melt-quenched amorphous InGaZnO4 (quench rate 3 K/ps), O atom (bonded to 1 In, 1 Ga and 1 Zn; 3.44 Å from the defect) at interstitial H (charge +1; as a hydroxyl; nearest metals Zn at 2.4 Å, Zn at 2.5 Å, In at 2.6 Å, Ga at 2.9 Å and In at 3.0 Å); LAK on r²SCAN geometries (remark: such values missed their lab check; a learned potential made the glass; includes a lasting rearrangement of the glass); C_Q (e²qQ/h) of ¹⁷O: 3.79 MHz